Computed values

a (11-20)-oriented SnInAg surface (space group #156) (film thickness 5.2 Å) was studied in DFT (LDA) (remark: doubtful), where its electronic DOS in a window of about ±0.2 eV centered on the Fermi energy equals 0.409 states/eV per atom.
Within DFT-PBE, a (010)-oriented VTiSi4 surface (space group #11) (film thickness 5.3 Å) is found to have an electronic DOS in a window of about ±0.2 eV centered on the Fermi energy of 0.591 states/eV per atom.
Within vdW-DF-C09, a (001)-oriented CuAg surface (space group #12) (film thickness 4.3 Å) is found to have an electronic DOS in a window of about ±0.2 eV centered on the Fermi energy of 0.313 states/eV per atom.
Within PBE+D3(BJ), a nanosheet of HgSiCSe (space group #160) (4-layer) is found to have an electronic DOS in a window of about ±0.2 eV centered on the Fermi energy of 0.347 states/eV per atom.
Within DFT-PBEsol, CGeSi4 (space group #44) (remark: doubtful) is found to have an electronic DOS in a window of about ±0.2 eV centered on the Fermi energy of 0.082 states/eV per atom.
The (110) surface of B2 NiAl (space group Pm-3m) (12.3 Å film) was studied in DFT-PBE, where its electronic DOS in a window of about ±0.2 eV centered on the Fermi energy equals 0.495 states/eV per atom.
Within DFT-PBEsol, a (0001)-oriented AlVO3 surface (space group #148) (film thickness 13.6 Å) is found to have an electronic DOS in a window of about ±0.2 eV centered on the Fermi energy of 0.685 states/eV per atom, a spin polarisation near the Fermi level of 99.67 % and a highest spin magnetic moment among all atomic sites of 1.315 Bohr magnetons.
a (100)-oriented MoTiSi2 surface (space group #31) (film thickness 7.9 Å) was studied in DFT-PBE, where its electronic DOS in a window of about ±0.2 eV centered on the Fermi energy equals 0.716 states/eV per atom.